## montroydite (HgO) in Pnma
DFT-LDA results
calculated minimum direct band gap: 1.455 eV

## SrCaO2 in R-3m
HSE06 hybrid DFT results
calculated minimum direct band gap: 5.192 eV

## Al2SSe2 in Cc, -2% biaxial strain in the (010) plane
HSE06 hybrid DFT results
calculated minimum direct band gap: 3.654 eV

## Rb2HgGeSe4 in I-42m, -1.5% biaxial strain in the (100) plane
M06-SX results
calculated minimum direct band gap: 2.982 eV